Formula; System; Method; Remark; Result
the gas-phase reaction TaCl5 + HF → TaFCl4 + HCl; -; r2SCAN-D4//PBE0-D3(BJ); "not checked against measurements; the reactants first form a complex; the barrier from the reactants' complex may be much higher"; activation enthalpy at 298 K (one step, from separated reactants) -17.0 kJ/mol
gas-phase reaction C6H5NH2 + Si(OH)3(Si(OH)3) → SiH(OH)3 + Si(OH)3(NHC6H5); "second reactant: a molecular model of an oxygen vacancy, which is an Si-Si bond; surface modeled: silica"; PBE0-D3(BJ)//ωB97X-D3(BJ); not checked against measurements; activation enthalpy at 298 K (from separated reactants, singlet path) 101.8 kJ/mol
gas-phase reaction PdCp(allyl) + HF → Pd(allyl)F + CpH; -; PBE0-D3(BJ); "not checked against measurements; the saddle lies below the separated products; the barrier from the reactants' complex may be much higher"; "activation enthalpy at 298 K (one step, from separated reactants) 33.0 kJ/mol; activation entropy at 298 K and 1 bar (one step, from separated reactants) -139 J/(mol K)"
gas-phase CH₃CH₂I oxidative addition at the rhodium center of [Rh(acac)(CO)] affording [Rh(C₂H₅)(acac)I(CO)]; acac: acetylacetonate; PBE0-D3(BJ)//ωB97X-D3(BJ); "the same calculation in ωB97M-V missed its lab check on activation energies; backside and radical paths weren't searched"; activation enthalpy at 298 K (from separated reactants, singlet path) -40.9 kJ/mol
gas-phase reaction SiH2(NEt2)2 + NH3 → SiH(NH2)(NEt2)2 + H2; -; ωB97M(2)//PBE0-D3(BJ); "not checked against measurements; the barrier from the reactants' complex may be much higher"; activation enthalpy at 298 K (one step, from separated reactants) 141.9 kJ/mol
gas-phase reaction Hf(CH3O)3Cp + cyclo[NHSiH2NHSiH2] → Hf(cyclo[NSiH2NHSiH2])(CH3O)2Cp + CH3OH; "second reactant: a molecular model of a silazane ring of two Si; surface modeled: silicon nitride"; PBE0-D3(BJ)//ωB97X-D3(BJ); "not checked against measurements; the saddle lies below the separated products; a structure keeps a stray imaginary mode"; activation enthalpy at 298 K (from separated reactants, singlet path) 30.3 kJ/mol
gas-phase reaction Cu(OiPr) → Cu(OH) + propene; -; r2SCAN-D4//ωB97M-V; not checked against measurements; activation enthalpy at 298 K (one step) 199.3 kJ/mol
gas-phase reaction BiEt3 + NH3 → BiEt2(NH2) + C2H6; -; PBE0-D3(BJ); "not checked against measurements; the barrier from the reactants' complex may be much higher"; "activation enthalpy at 298 K (one step, from separated reactants) 170.4 kJ/mol; activation entropy at 298 K and 1 bar (one step, from separated reactants) -144 J/(mol K)"
gas-phase reaction H2O + SiH(OSiH3)3 → H2 + Si(OH)(OSiH3)3; "second reactant: a molecular model of a hydride; surface modeled: silica"; CCSD(T)//ωB97X-D3(BJ); not checked against measurements; activation enthalpy at 298 K (from separated reactants, singlet path) 143.5 kJ/mol
the gas-phase reaction GaH2Cl → GaH + HCl; -; r2SCAN-D4//PBE0-D3(BJ); not checked against measurements; activation enthalpy at 298 K (one step) 203.7 kJ/mol
gas-phase reaction RhCp(C2H4)2 + NH3 → Rh(NH2)(C2H4)2 + CpH; -; ωB97M(2)//PBE0-D3(BJ); "not checked against measurements; the saddle lies below the separated products; the barrier from the reactants' complex may be much higher"; activation enthalpy at 298 K (one step, from separated reactants) 177.7 kJ/mol
the gas-phase silylation Al(CH3CH(CH3)O)(CH3)2 + Si2H6 → Al(SiH3)(CH3)2 + SiH3OCH(CH3)2; -; ωB97M-V//ωB97X-D3(BJ); "not checked against measurements; the saddle lies below the separated products"; activation enthalpy at 298 K (from separated reactants, singlet path) 39.8 kJ/mol
the gas-phase reaction Hf(CH3)2Cp2 + Si(OH)(NH2)3 → Hf(OSi(NH2)3)(CH3)2Cp + CpH; "second reactant: a molecular model of a silanol on nitride; surface modeled: silicon nitride"; r2SCAN-D4//ωB97X-D3(BJ); "not checked against measurements; part of the path wasn't followed, so the barrier may be higher"; activation enthalpy at 298 K (from separated reactants, singlet path) 45.5 kJ/mol
the gas-phase ligand exchange AlCl3 + SiH2I2 → AlCl2I + SiH2ClI; -; ωB97M-V//ωB97X-D3(BJ); not checked against measurements; activation enthalpy at 298 K (from separated reactants, singlet path) 36.0 kJ/mol
the gas-phase protolysis Si(CH3)4 + HCl → SiCl(CH3)3 + CH4; -; CCSD(T)//ωB97X-D3(BJ); the same calculation in ωB97M-V missed its lab check on activation energies; activation enthalpy at 298 K (from separated reactants, singlet path) 160.0 kJ/mol
gas-phase reaction Zn(OMe)2 + H2S → Zn(OMe)(SH) + MeOH; -; PBE0-D3(BJ); "not checked against measurements; the reactants first form a complex; the barrier from the reactants' complex may be much higher"; "activation enthalpy at 298 K (one step, from separated reactants) -32.0 kJ/mol; activation entropy at 298 K and 1 bar (one step, from separated reactants) -139 J/(mol K)"
gas-phase proton-transfer reaction WOF₄ + N₂H₄ → WO(NH₂NH)F₃ + HF; -; CCSD(T)//ωB97X-D3(BJ); "the same calculation in ωB97M-V missed its lab check on activation energies; the saddle lies below the separated products; its basis overbinds saddles with such heavy atoms, so the barrier is probably too low"; activation enthalpy at 298 K (from separated reactants, singlet path) -1.4 kJ/mol
the gas-phase reaction CuCp2 + H2O → CuCp(OH) + CpH; -; ωB97M-V//PBE0-D3(BJ); "not checked against measurements; the saddle lies below the separated products; the barrier from the reactants' complex may be much higher"; "activation enthalpy at 298 K (one step, from separated reactants) 44.2 kJ/mol; Gibbs energy of activation at 298 K and 1 bar (one step, from separated reactants) 91 kJ/mol; Gibbs energy of activation at 500 K and 1 bar (one step, from separated reactants) 123 kJ/mol; Gibbs energy of activation at 700 K and 1 bar (one step, from separated reactants) 154 kJ/mol"
gas-phase reaction SiCl3(NHMe) → SiHCl3 + HN=CH2; -; CCSD(T)//PBE0-D3(BJ); not checked against measurements; activation enthalpy at 298 K (one step) 339.0 kJ/mol
gas-phase reaction Nb(NtBu)(OiPr)3 → Nb(NtBu)H(OiPr)2 + Me2CO; -; ωB97M(2)//PBE0-D3(BJ); "not checked against measurements; the saddle lies below the separated products"; activation enthalpy at 298 K (one step) 184.1 kJ/mol
gas-phase reaction WCl4 + H2 → WHCl3 + HCl; -; ωB97M-V//PBE0-D3(BJ); "not checked against measurements; oxidative addition wasn't searched"; "activation enthalpy at 298 K (one step, from separated reactants) 120.9 kJ/mol; Gibbs energy of activation at 298 K and 1 bar (one step, from separated reactants) 151 kJ/mol; Gibbs energy of activation at 500 K and 1 bar (one step, from separated reactants) 171 kJ/mol; Gibbs energy of activation at 700 K and 1 bar (one step, from separated reactants) 191 kJ/mol"
gas-phase reaction H2O + SiH(NH2)3 → H2 + Si(OH)(NH2)3; "second reactant: a molecular model of a hydride on nitride; surface modeled: silicon nitride"; CCSD(T)//ωB97X-D3(BJ); not checked against measurements; activation enthalpy at 298 K (from separated reactants, singlet path) 125.8 kJ/mol
gas-phase abstraction Ti(N(CH3)2)3Cp + H → Ti(CH3NCH2)(N(CH3)2)2Cp + H2; -; PBE0-D3(BJ)//ωB97X-D3(BJ); the same calculation in ωB97M-V missed its lab check on activation energies; activation enthalpy at 298 K (from separated reactants, doublet path) -8.1 kJ/mol
gas-phase reaction Hf(NiPr2)(OMe)3 → HfH(OMe)3 + iPrN=CMe2; -; CCSD(T)//PBE0-D3(BJ); "not checked against measurements; the saddle lies below the separated products"; activation enthalpy at 298 K (one step) 166.8 kJ/mol
gas-phase reaction TiBr4 + H2O → TiBr3(OH) + HBr; -; PBE0-D3(BJ); "not checked against measurements; the barrier from the reactants' complex may be much higher"; "activation enthalpy at 298 K (one step, from separated reactants) 39.3 kJ/mol; activation entropy at 298 K and 1 bar (one step, from separated reactants) -124 J/(mol K)"
gas-phase reaction MoO2Br2 + C6H5OH → MoO(OC6H5)(OH)Br2; "second reactant: a molecular model of a phenolic hydroxyl; surface modeled: an oxidised carbon mask, or a resist"; ωB97M-V//ωB97X-D3(BJ); not checked against measurements; activation enthalpy at 298 K (from separated reactants, singlet path) 76.7 kJ/mol
gas-phase reaction Si(iBu)F3 → SiHF3 + Me2C=CH2; -; r2SCAN-D4//PBE0-D3(BJ); not checked against measurements; activation enthalpy at 298 K (one step) 281.0 kJ/mol
gas-phase reaction Al(C2H5)3 → AlH(C2H5)2 + C2H4; -; optB88-vdW//PBE0-D3(BJ); "the same calculation in ωB97M-V missed its lab check on main-group barriers; the saddle lies below the separated products"; activation enthalpy at 298 K (one step) 100.6 kJ/mol
gas-phase reaction Ga(OMe)3 + H2S → Ga(OMe)2(SH) + MeOH; -; ωB97M-V//PBE0-D3(BJ); "not checked against measurements; the reactants first form a complex; the barrier from the reactants' complex may be much higher"; "activation enthalpy at 298 K (one step, from separated reactants) -19.3 kJ/mol; Gibbs energy of activation at 298 K and 1 bar (one step, from separated reactants) 28 kJ/mol; Gibbs energy of activation at 500 K and 1 bar (one step, from separated reactants) 60 kJ/mol; Gibbs energy of activation at 700 K and 1 bar (one step, from separated reactants) 91 kJ/mol"
gas-phase reaction HfCl4 + HOSiH2OSiH2OH → Hf(OSiH2OSiH2OH)Cl3 + HCl; "second reactant: a molecular model of a pair of neighbouring silanols; surface modeled: silica"; r2SCAN-D4//ωB97X-D3(BJ); "not checked against measurements; the saddle lies below the separated products; a proton relay through the neighboring OH wasn't searched, and can be far lower; another of the model's groups binds in the highest saddle, which may lie too low"; activation enthalpy at 298 K (from separated reactants, singlet path) -66.5 kJ/mol
the gas-phase protolysis Ni(tmeda)Cl2 + HI → Ni(tmeda)ClI + HCl; tmeda: tetramethylethylenediamine; PW6B95-D3(BJ)//ωB97X-D3(BJ); the same calculation in ωB97M-V missed its lab check on activation energies; activation enthalpy at 298 K (from separated reactants, triplet path) -15.3 kJ/mol
the gas-phase reaction SbH2(NEt2) → SbH3 + EtN=CHMe; -; ωB97M-V//PBE0-D3(BJ); not checked against measurements; "activation enthalpy at 298 K (one step) 260.9 kJ/mol; Gibbs energy of activation at 298 K and 1 bar (one step) 262 kJ/mol; Gibbs energy of activation at 500 K and 1 bar (one step) 262 kJ/mol; Gibbs energy of activation at 700 K and 1 bar (one step) 261 kJ/mol"